tungsten (Pm-3n, No. 223), A15-type, [100] tensile loading, transverse and shear stresses relaxed by r²SCAN → strain perpendicular to both the pulling direction and [010] at 1% axial extension -0.2 %, strain perpendicular to both the pulling direction and [010] at 2.5% axial extension -0.5 %, strain perpendicular to both the pulling direction and [010] at 5% axial extension -0.9 %, strain perpendicular to both the pulling direction and [010] at 7.5% axial extension -1.4 %, strain perpendicular to both the pulling direction and [010] at 10% axial extension -1.8 %, strain perpendicular to both the pulling direction and [010] at 12.5% axial extension -2.4 %
Mo (Im-3m), ordered alloy with Pb on 1 of 16 Mo sites, neutral Mo15Pb cell of symmetry Pm-3m, in tension along [100], other stresses relaxed by r²SCAN → strain perpendicular to both the pulling direction and [010] at 1% axial extension -0.3 %, strain perpendicular to both the pulling direction and [010] at 2.5% axial extension -0.7 %, strain perpendicular to both the pulling direction and [010] at 5% axial extension -1.4 %, strain perpendicular to both the pulling direction and [010] at 7.5% axial extension -2.2 %, strain perpendicular to both the pulling direction and [010] at 10% axial extension -2.9 %, strain perpendicular to both the pulling direction and [010] at 12.5% axial extension -3.8 %